{"formula": "LuAuIn", "sg": "P-62m", "case": "(10-10) surface, 13.3 Å film", "xc": "PET-OMat-S (machine-learned potential)", "specific surface energy [J m⁻²]": 1.11}